Simulation summary

compound  space group  system  theory  result  lab value
TiHfPb₂O₆  R3m  -  PBE  softest optical mode frequency at q = 0 (negative if unstable) -43.21 cm⁻¹; mean high-frequency relative permittivity 6.680; direction-averaged n(0) 2.584; birefringence n∥ − n⊥ relative to the optic axis -0.088  -
Zn₃Hg₃S₅Se  P3m1  -  MACE-MPA-0+D3(BJ) (machine-learned potential)  softest optical mode frequency at q = 0 (negative if unstable) 17.51 cm⁻¹  -
AlTh  Cmcm  +2.4% uniaxial strain along [100]  PBEsol  softest optical mode frequency at q = 0 (negative if unstable) 76.52 cm⁻¹  -
AuTh  Cmcm  -  MACE-MPA-0 (machine-learned potential)  softest optical mode frequency at q = 0 (negative if unstable) 47.96 cm⁻¹  -
La2Si3N4O3  P-421m  -  r2SCAN  softest optical mode frequency at q = 0 (negative if unstable) 76.43 cm⁻¹  -
indium monotelluride  P6₃/mmc  +1.5% uniaxial strain along [11-20], other dimensions held  r2SCAN+rVV10  softest optical mode frequency at q = 0 (negative if unstable) 14.86 cm⁻¹  -
FeSi-type osmium monosilicide  -  -  PET-OMat-S (machine-learned potential)  softest optical mode frequency at q = 0 (negative if unstable) 119.7 cm⁻¹  -
AlInN₂  Pmc2₁  +2.4% biaxial strain in the (001) plane, other dimensions held  PET-OMat-S (machine-learned potential)  softest optical mode frequency at q = 0 (negative if unstable) 95.50 cm⁻¹  -
ZnCdMgO₃  Imm2  +3% uniaxial strain along [100]  PBE  softest optical mode frequency at q = 0 (negative if unstable) 83.76 cm⁻¹  -
orthorhombic perovskite barium titanate  -  +3% biaxial strain in the (001) plane, other dimensions held  PBEsol  softest optical mode frequency at q = 0 (negative if unstable) -229.7 cm⁻¹; mean high-frequency relative permittivity 5.845; direction-averaged n(0) 2.418  unstrained BaTiO3 (P4mm): electronic permittivity = 5.8 (from n squared); unstrained BaTiO3 (orthorhombic, Amm2): refractive index = 2.395 (at 589 nm, least principal value)
hafnium germanate  P4̄m2  -  MACE-MPA-0 (machine-learned potential)  softest optical mode frequency at q = 0 (negative if unstable) 37.35 cm⁻¹  -
AlInPSb  R3m  -  PBEsol  softest optical mode frequency at q = 0 (negative if unstable) 49.80 cm⁻¹  -